Calculated properties

compound  symmetry  system  expt.  theory  remark  result
L12 MnNi<sub>3</sub>  Pm-3m  -  ordered moment = 3.15 μB (for Mn, atomically ordered alloy, approximate value)  BEEF-vdW  -  mean density of states in a window of roughly ±0.4 eV centred on E<sub>F</sub> 1.026 states/eV per atom; spin polarization P close to the Fermi level 8.69 %; largest single-site spin moment (m<sub>max</sub>) 3.184 Bohr magnetons
La<sub>6</sub>Ir<sub>2</sub>CoAu  R3  Pd<sub>Au</sub> center, 1 in every 4 substituted  -  DFT-r2SCAN  -  substitution energy E<sub>sub</sub> -0.01 eV
β-Ti3Au  Pm-3n  Zn substituting for Ti, 1 in 24  -  DFT (LDA)  doubtful: it includes the strain energy of another functional's geometry  substitution energy E<sub>sub</sub> 0.73 eV
Y<sub>2</sub>Ag<sub>2</sub>Mg<sub>2</sub>Ga  Cm  -  -  DFT-r2SCAN  -  theoretical density 5.535 g/cc; mean nearest-neighbour distance 2.832 Å; unit cell dimension a 10.27 Å; length of lattice vector b 4.611 Å; cell length c 6.887 Å; conventional unit cell angle β 109.7 °
Pb<sub>4</sub>Sn<sub>3</sub>S<sub>5</sub>Se<sub>2</sub>  Cm  Sb<sub>Sn</sub> center (site 1 of 3), 1 in every 9 substituted  -  DFT-HSE06  doubtful: it includes the strain energy of another functional's geometry  substitution energy E<sub>sub</sub> 0.97 eV
In2SnMoO8  Cmmm  -  -  WC  -  m<sub>e</sub>* 0.49 m_0
CrCo5  Cm  -  -  optB88-vdW  doubtful  theoretical VBM–CBM gap 0.00 eV
TiCo  Pm-3m  Li substituting for Co, 1 in 16  -  DFT-r2SCAN  doubtful: it includes the strain energy of another functional's geometry  substitution energy E<sub>sub</sub> 1.76 eV
AcFBrI  R3m  2D sheet, 1 monolayer  -  HSEsol  -  theoretical lowest direct band-gap energy E<sub>dir</sub> 4.583 eV; harmonic mean of the directional hole effective masses 0.668 m_0
ScPd  -  film with its surfaces parallel to the (110) planes, roughly 9 angstroms thick  -  DFT-PBEsol  -  E<sub>vac</sub> − E<sub>F</sub> 2.82 eV
HgMnF6  R-3  neutral H interstitial, 32-atom cell  -  DFT-r2SCAN  -  total spin magnetic moment of the cell 13 Bohr magnetons; largest single-site spin moment (m<sub>max</sub>) 3.398 Bohr magnetons
(110)-oriented Sr<sub>6</sub>GeN<sub>2</sub> surface  C2/m  slab thickness = 9.5 Å  -  HSE12s  -  theoretical VBM–CBM gap 0.00 eV
ReAgF6  R-3  Mn substituting for Re, 1 in 4  -  DFT-PBEsol  -  mean density of states in a window of roughly ±0.4 eV centred on E<sub>F</sub> 0.392 states/eV per atom; spin polarization P close to the Fermi level 97.13 %; total spin magnetic moment of the cell 8 Bohr magnetons; largest single-site spin moment (m<sub>max</sub>) 2.546 Bohr magnetons
(11-20)-oriented Hg<sub>3</sub>ZnSe<sub>2</sub>Te<sub>2</sub> surface  R3m  slab thickness = 6.6 Å  -  HISS  -  conduction band minimum below the vacuum level 4.00 eV
RbFeS<sub>2</sub>O<sub>8</sub>  P-3  F<sub>O</sub> center (4-fold site), 1 in every 24 substituted  -  DFT-PBEsol  not the ground state  theoretical largest gap near E<sub>F</sub> 1.268 eV; theoretical electronic gap between occupied and empty levels 0.000 eV
SrPdAuGa2  Cmme  neutral Pd vacancy, 30-atom cell, from the pure elements  -  r²SCAN+D3(BJ)+SOC  -  formation enthalpy 1.53 eV
(001)-oriented Cd<sub>3</sub>O<sub>2</sub>Cl<sub>2</sub> surface  P2<sub>1</sub>/c  slab thickness = 8.9 Å  -  DFT-r2SCAN  -  surface energy σ 0.64 J/m^2
BaAu<sub>2</sub>SiS<sub>2</sub>Se<sub>2</sub>  P2<sub>1</sub>2<sub>1</sub>2  -  -  DFT-r2SCAN  -  m<sub>e</sub>* 0.30 m_0
(001)-oriented LaNiAu<sub>2</sub> surface  Cmcm  slab thickness = 15.0 Å  -  DFT-HSE06  doubtful: it includes the strain energy of another functional's geometry  surface energy σ 1.13 J/m^2
MnPdO4  C2/m  neutral O vacancy (next to 1 Mn and 2 Pd), 36-atom cell  -  DFT-HSE06  not the ground state  theoretical largest gap near E<sub>F</sub> 1.413 eV; theoretical electronic gap between occupied and empty levels 1.413 eV; total spin magnetic moment of the cell 18 Bohr magnetons; largest single-site spin moment (m<sub>max</sub>) 2.894 Bohr magnetons
Nb<sub>2</sub>CrFe<sub>3</sub>  P6<sub>3</sub>/mmc  -  -  BEEF-vdW  -  mean density of states in a window of roughly ±0.4 eV centred on E<sub>F</sub> 1.346 states/eV per atom; spin polarization P close to the Fermi level -12.31 %; largest single-site spin moment (m<sub>max</sub>) 0.855 Bohr magnetons
SrMgPdZn  R3m  K<sub>Sr</sub> center, 1 in every 13 substituted  -  r²SCAN+SOC  -  mean density of states in a window of roughly ±0.4 eV centred on E<sub>F</sub> 0.468 states/eV per atom
SrPuO<sub>4</sub>  R-3m  N<sub>O</sub> center (4-fold site), 1 in every 16 substituted  -  DFT-PBEsol  doubtful  mean density of states in a window of roughly ±0.4 eV centred on E<sub>F</sub> 0.618 states/eV per atom; spin polarization P close to the Fermi level 99.82 %
Hf<sub>4</sub>ZrS<sub>4</sub>Se<sub>6</sub>  Cm  2D sheet, 2 ML  -  mTASK  -  IP 6.18 eV
Ca<sub>2</sub>Rh<sub>4</sub>AlSi<sub>3</sub>  C222  Sb<sub>Si</sub> center (4-fold site), 1 in every 9 substituted  -  DFT-r2SCAN  -  unit cell dimension a 5.852 Å; length of lattice vector b 5.845 Å; cell length c 10.03 Å; mean distance between the dopant and its 4 nearest neighbours 2.638 Å; relative change in volume per atom 1.955 %
Li2ScMnSe4  P2/m  -  -  HSE12s  -  largest single-site spin moment (m<sub>max</sub>) 4.435 Bohr magnetons
(100)-oriented Co<sub>2</sub>PdNi surface  I-4m2  slab thickness = 3.6 Å  -  DFT-r2SCAN  -  E<sub>vac</sub> − E<sub>F</sub> 4.77 eV
Rh4Ni  I4/m  (101) surface, 9.4 Å film  -  r²SCAN-L  -  E<sub>vac</sub> − E<sub>F</sub> 4.55 eV
BaTeSe<sub>2</sub>  P4mm  K<sub>Ba</sub> center, 1 in every 8 substituted  -  r²SCAN+SOC  -  mean density of states in a window of roughly ±0.4 eV centred on E<sub>F</sub> 0.246 states/eV per atom
W<sub>2</sub>Sn<sub>2</sub>Te<sub>3</sub>S<sub>5</sub>  P1  -  -  DFT-HSE06  doubtful: it includes the strain energy of another functional's geometry  E<sub>form</sub> -0.10 eV/atom
AuGaTe<sub>2</sub>  I-42d  -  -  M11-L  -  theoretical VBM–CBM gap 0.69 eV
(001)-oriented BaAuGa<sub>2</sub> surface  Cmcm  slab thickness = 10.8 Å  -  DFT-PBEsol  -  surface energy σ 0.84 J/m^2